| crystal | space group | case | theory | remark | result |
|---|---|---|---|---|---|
| wurtzite GaN | P63mc | interstitial F, charge -1, no free-carrier scattering, 1e20 defects/cm³, averaged over directions | r²SCAN + T-matrix and Boltzmann transport | this method missed its lab check on dopants that give free carriers; the defect's scattering is probably a little low | lattice thermal conductivity at room temperature with a boundary scattering length of 20 nm 18.4 W m⁻¹ K⁻¹; lattice thermal conductivity at room temperature with a boundary scattering length of 100 nm 45.5 W m⁻¹ K⁻¹; lattice thermal conductivity at room temperature with a boundary scattering length of 1000 nm 95.1 W m⁻¹ K⁻¹ |
| amorphous SiO2 with 4.1 OH per nm² | - | tetrakis(dimethylamido)hafnium adsorbed on a full inhibitor layer of pivalic acid (bound by tBuCOOH + OH* → C5H9O2* + H2O; 2.8 per nm²), less one molecule per cell,, 1.45 nm² cell | optB88-vdW//r²SCAN+rVV10 | not checked against measurements; one patch of a glass that a learned potential made; the slab has a lower form | E$_{ads}$ of the molecule (negative = bound) -1.32 eV |
| gas-phase dissociative ionization e⁻ + HCOOMe → OCH3 + HCO⁺ + 2 e⁻ | - | parent molecule: methyl formate | PBE0-D3(BJ)//ωB97X-D3(BJ) | - | thermochemical onset at 0 K 12.54 eV |
| HfCl$_{4}$ on clean NiAl(110) | - | adsorbed as the whole molecule, 1.08 per square nanometre | r²SCAN+rVV10 | - | min. d(Cl–Al), adsorbate Cl to surface Al 2.58 Å; min. d(Hf–Ni), adsorbate Hf to surface Ni 2.39 Å; largest Hf-Cl bond length change upon adsorption 0.155 Å |
| clean (0001) facet of α-Al$_{2}$O$_{3}$ | - | etch step CCl4(g) → CCl3 (near the surface, with no covalent bond to it) + Cl (on 1 Al), where the CCl3 is held as a cation (CCl4 breaking its C-Cl bond), 1.37 nm² surface cell | transition-state theory on RPBE//r²SCAN+rVV10 | not checked against measurements | log10 of the pseudo-first-order rate constant in s⁻¹ per free site, from the gas at 1 Torr and 250 °C -4.3; log10 of the pseudo-first-order rate constant in s⁻¹ per free site, from the gas at 1 Torr and 600 °C -1.8 |
| gas-phase dissociation SiMe3(dmp) → SiMe3 + dmp | - | dmp: 3-dimethylaminopropyl | r²SCAN-D4//ωB97X-D3(BJ) | not checked against measurements | bond dissociation energy at 0 K 3.47 eV |
| gas-phase reaction ZnCl(NEtMe) → ZnHCl + MeN=CHMe | - | - | PBE0-D3(BJ) | not checked against measurements | ΔH$_{rxn}$ at 298 K 82.9 kJ/mol; entropy of reaction at 298 K and 1 bar 146 J/(mol K) |
| rock-salt MgO with 1 Be for Mg in 16 formula units | - | (001) film at -2% biaxial strain, space group Cm, pseudocubic axes a ≤ b, single domain at 0 K and fixed strain | DFT (PBEsol) | the same calculation in r2SCAN+rVV10 missed its lab check; r2SCAN+rVV10 misses the rise in permittivity seen in real (Be,Mg)O films | orientationally averaged static dielectric constant 10.8; out-of-plane static dielectric constant 12.8; static ε$_{r}$ (E ∥ a) 9.83; total (electronic + ionic) dielectric constant along b 9.83; c-axis static dielectric constant 12.8 |